HSE06 gives Ba3CaTe3Se (space group Amm2) a direction-averaged hole mass m_h (harmonic mean) of 0.398 mₑ and a formation energy referenced to the Cmmm phases of Ba3CaSe4 and Ba3CaTe4 of 22.60 meV per atom.
r²SCAN gives a C(N) center (site 2 of 4) in ScGa3Al2N6 (space group R3, No. 146) (1 of 24 replaced) a unit cell dimension a of 5.612 Å, a c of 15.22 Å, a ⟨d⟩ from the doped site to its 4 NNs of 2.033 Å and a lattice volume change on a per-atom basis of 0.527 %.
r²SCAN predicts that a RuIr4(100) slab (space group I4/m, No. 87) (15.1 Å thick film) has a specific surface energy of 3.55 J/m2.
PBEsol gives a PtAuCuIn(100) slab (space group I-4m2, No. 119) (8.0 Å thick film) a vacuum work function of 4.59 eV.
mBEEF gives In6ReO12 (space group R-3, No. 148) a highest spin moment of any atom of 0.760 μ_B.
WC gives a FeB(001) slab (space group Pnma, No. 62) (5.9 Å thick film) a net spin moment of 0.85 μB/atom.
PBEsol predicts that NiIn4Ag (space group P4/mmm, No. 123) has an average DOS within approximately ±0.4 eV of the Fermi level of 0.463 states/eV per atom.
HSE06 predicts that a Fe(Bi) center in Ta3Bi2S6 (space group P6_3/mcm, No. 193) (1 of 8 replaced) (remark: doubtful: the k-mesh, or the interpolation on it, may be too coarse) has a net spin magnetic moment per cell of 3.476 μ_B.
r2SCAN+SOC gives a Ta3Nb4(110) slab (space group I4/mmm, No. 139) (11.6 Å thick film) a vacuum work function of 4.70 eV.
LDA gives CdHg2S2Se (space group Cmc2_1, No. 36) a calculated E_LUMO − E_HOMO of 0.016 eV.
HSE06 predicts that Ba2Pb2HfZr3O12 (space group P-4m2) (remark: doubtful) has a direction-averaged hole mass m_h (harmonic mean) of 1.499 mₑ.
PBEsol predicts that Cs3H2F (space group Immm) has an isotropic shear modulus μ (Hill approximation) of 8.57 GPa, a Hill Young's modulus E_H of 21.32 GPa, a Hill-averaged Poisson ratio of 0.243, a v_L (polycrystal) of 2.505 km s⁻¹, a polycrystalline shear wave velocity of 1.459 km s⁻¹ and a θ_D from the mean sound velocity of 157.1 K.
r²SCAN gives a slab model of the (110) surface of Pt3Pd2 (slab thickness ca. 8 Å, Miller indices {100} in the underlying cubic lattice, Ni substitution at the outermost Pd positions) a net spin moment of 0.51 μB/atom.
HSE06 gives Y2Ag2ZrTiS8 (space group C2/m, No. 12) a ρ_calc of 4.089 g/cm^3, a mean nearest-neighbour distance of 2.517 Å, a unit cell dimension a of 13.15 Å, a cell length b of 7.865 Å, a c of 7.460 Å and a β (conventional cell) of 123.9 degrees.
r²SCAN gives an Ag(Al) center in calcium titanate-type MgAl2O4 (1 of 12 replaced) a substitutional energy of 9.87 eV.
HSE06 gives MgScGaSe4 (space group P222, No. 16) a bulk modulus B_0 of 35 GPa.
r2SCAN+D3(BJ) predicts that Be3Se2S (space group C2/m, No. 12) has a direction-averaged hole mass m_h (harmonic mean) of 0.629 mₑ, an isotropic shear modulus μ (Hill approximation) of 22.35 GPa, a Hill Young's modulus E_H of 56.25 GPa, a formation energy referenced to the P-3m1 phases of BeSe and BeS of 2.797 meV per atom and a Hill-averaged Poisson ratio of 0.258.
r²SCAN gives an In(Cd) center in hexagonal LiCdBO3 (1 of 6 replaced) a substitutional energy of 0.90 eV.
vdW-DF3-opt1 gives a Te(Ti) center in 1T-TiSe2 (space group P-3m1, No. 164) (1 of 9 replaced) a substitutional energy of 4.18 eV.
r2SCAN+D3(BJ)-ATM gives a Sn(Bi) center (site 3 of 4) in MgBi4O8 (space group P1, No. 1) (1 of 8 replaced) a calculated maximum bandgap in the neighbourhood of the Fermi energy of 1.515 eV and a calculated E_LUMO − E_HOMO of 0.000 eV.
r2SCAN-L gives a Sb(Se) center (next to 1 Cu, 2 Mn and 1 Rh) in CuMnRhSe4 (space group Imma, No. 74) (1 of 16 replaced) (remark: not the ground state) an average DOS within approximately ±0.4 eV of the Fermi level of 0.377 states/eV per atom, a spin polarization near the Fermi level of 34.24 %, a net spin magnetic moment per cell of 11.78 μ_B and a highest spin moment of any atom of 3.313 μ_B.
LDA gives a Mo(Zr) center in Al4Zr2C5 (space group C2/m, No. 12) (1 of 6 replaced) (remark: doubtful: it includes the strain energy of another functional's geometry) a substitutional energy of 2.13 eV.
PBEsol gives an Ag(Cu) center in Hf3Cu2Zn3 (space group P-62m, No. 189) (1 of 6 replaced) an average DOS within approximately ±0.4 eV of the Fermi level of 0.748 states/eV per atom.
r2SCAN+rVV10 gives a neutral Ag(Ti) center in K2Ag2TiS4 (space group C222, No. 21) (36-atom host supercell, chemical potentials taken from the elemental phases) (remark: doubtful: it includes the strain energy of another functional's geometry) a formation energy of 6.96 eV.